Q: What does HSE06@PBE give for a (11-20)-oriented surface of AlBN2 (R3m) (slab thickness = 8.6 Å)?
A: The CBM depth below vacuum is 2.16 eV.

Q: What does PBE give for a (1 1 0)-oriented surface of HP3-silicon disulfide (slab thickness = 8.0 Å)?
A: The surface energy per unit area is 0.56 J m-2.

Q: What does LDA give for an atomically thin sheet of BiSbSe2Te (R3m) (1 layer thick) (remark: doubtful)?
A: The VBM depth below vacuum is 5.37 eV.

Q: What does PBE give for a gallium atom occupying a silicon lattice site (Ga_Si) (site 4 of 8) in GeSi2 (P1) (1 in every 16 substituted)?
A: The theoretical max. energy gap near E_F is 0.353 eV and the theoretical occupied-unoccupied gap is 0.000 eV.